Computed values

pseudomorphic Si0.5Ge0.5 on Si(001), Ge atom (bonded to 3 Si at 2.40 to 2.67 Å and 1 Ge at 2.52 Å; 2.1 Å from the defect's centre; 6.0 Å into the Si0.5Ge0.5 from the interface) at a Ge vacancy (charge -2; 4.9 Å into the Si0.5Ge0.5 from the interface) in a stack | HSE06 ΔSCF (remark: atoms' shifts narrowly missed their lab check; one small model of the interface) | core-level Ge 2p binding-energy shift (relative to the mean line inside the Si0.5Ge0.5 without the defect): -0.91 eV